Calculated properties

| compound | system | functional | remark | result |
|---|---|---|---|---|
| Q³ α-cristobalite SiO2(101) surface (4.9 SiOH nm⁻²) | band of the O-C stretch of CH2 bonded to C and O (mixed with the rock of CH3 bonded to C; the 2nd highest in wavenumber of 3 such; one mode per cell) at the reacting site after the step O-H* + Hf(OEt)4 → O-Hf(OEt)3* + EtOH, 1.6 nm² cell | DFT (PBEsol) | not checked against measurements; the product may have lower forms; rough, from few k-points | absolute IR intensity A per cell (E ∥ surface, both directions summed) 110 km/mol |
| hydroxylated alpha-Al2O3 (0001) carrying 15.3 × 10¹⁴ bridging OH/cm² | band of the antisymmetric Al-O stretch of OH bonded to two Al (mixed with the bend of OH bonded to two Al; one mode per cell) at the reacting site before the step O-H* + (O)2HfCl2* → (O)3HfCl* + HCl (earlier: HfCl4 binds at O-H and loses Cl as HCl, then the grafted group loses Cl as HCl to another O-H), 1.4 nm² cell | DFT (PBEsol) | not checked against measurements; less sure, as it couples to atoms that were held | out-of-plane IR intensity per cell 5.2 km/mol |
| 2×1-reconstructed (100) face of silicon with one hydrogen atom chemisorbed on every dimer atom | band of the C-H stretch of CH bonded to two C and Si (one mode per cell) at the reacting site after the step Si-H* + CoCp2 → Si-C5H5* + CoH(C5H5), 1.2 nm² cell | r2SCAN+rVV10 | not checked against measurements; the product may have lower forms | out-of-plane IR intensity per cell 0.2 km/mol |
| NH2/NH-terminated β-Si3N4(0001) (6.0 NH2 nm⁻², 6.0 NH nm⁻²) | band of the twist of NH2 bonded to Hf and Si (the lower in wavenumber of 2 such; one mode per cell) at the reacting site after the step N-HfCl(NH2)2* + NH3 → N-Hf(NH2)3* + HCl (earlier: HfCl4 binds at N-H and loses Cl as HCl, then NH3 replaces the grafted group's Cl with NH2, releasing HCl (twice)), 1.5 nm² cell | rev-vdW-DF2 | not checked against measurements; the product may have lower forms | out-of-plane IR intensity per cell 2.7 km/mol |
| pristine Ru(0001) | band of the twist of CH2 bonded to C and three Ru (one mode per cell) at the reacting site after the step ZnEt2 → ZnEt* + Et*, 1.0 nm² cell | DFT (PBEsol) | not checked against measurements; the product may have lower forms | out-of-plane IR intensity per cell 0.0 km/mol |
| InGaZnO4 (amorphous, surface OH: 6.9 nm⁻²) | band of the bend of OH bonded to Ga and In (mixed with the C-C stretch of CH3 bonded to C; the higher in wavenumber of 2 such; 2 modes per cell) at the reacting site after the step O-H* + Si(OEt)4 → O-Si(OEt)3* + EtOH, 1.2 nm² cell | rev-vdW-DF2 | not checked against measurements; one small patch, and a learned potential made the glass; the product may have lower forms | out-of-plane IR intensity per cell 4.3 km/mol |
| HfO2 (amorphous, surface OH: 6.7 nm⁻²) | band of the O-H stretch of hydrogen-bonded OH bonded to Hf (one mode per cell) at the reacting site before the step O-H* + HfCl4 → O-HfCl3* + HCl, 1.2 nm² cell | rev-vdW-DF2 | not checked against measurements; one small patch, and a learned potential made the glass | out-of-plane IR intensity per cell 36 km/mol |
| pristine Ir(111) | band of the bend of OH bonded to two Ir (2 modes per cell) at the reacting site before the step OH* → O* + H* (earlier: OH is adsorbed alone), 1.0 nm² cell | DFT (PBEsol) | not checked against measurements | out-of-plane IR intensity per cell 63 km/mol |
| hydroxylated h-La2O3(0001) (10.0 OH nm⁻²) | band of the bend of OH bonded to two La (mixed with the bend of OH bonded to three La; the 3rd highest in wavenumber of 3 such; one mode per cell) at the reacting site before the step O-H* + HfCl4 → O-HfCl3* + HCl, 1.2 nm² cell | DFT (PBEsol) | not checked against measurements; one of several forms of this termination; rough, from few k-points | absolute IR intensity A per cell (E ∥ surface, both directions summed) 23 km/mol |
| bare InP(110) | band of the P-Si stretch of Si bonded to three C and P (one mode per cell) at the reacting site after the step SiMe3(NMe2) → SiMe3* + NMe2*, 1.5 nm² cell | DFT (PBEsol) | not checked against measurements; the product may have lower forms | out-of-plane IR intensity per cell 6.6 km/mol |
| Ge(110) covered with hydrogen except at the reacting site | band of the antisymmetric Ge-H stretch of GeH3 bonded to Ge (2 modes per cell) at the reacting site after the step GeH4(g) → GeH3* + H* (at two bonded surface atoms (bare Ge and bare Ge)), 1.4 nm² cell | rev-vdW-DF2 | not checked against measurements; the product may have lower forms | out-of-plane IR intensity per cell 0.7 km/mol |
| pristine Mo(110) | band of the umbrella of CH3 bonded to two Mo and Pt (mixed with the umbrella of CH3 bonded to Pt; 2 modes per cell) at the reacting site after the step Pt(MeCp)Me3 → Pt(MeCp)Me2* + Me*, 1.1 nm² cell | r2SCAN+rVV10 | not checked against measurements; other bonds also changed, which the equation doesn't show; the product may have lower forms | out-of-plane IR intensity per cell 3.4 km/mol |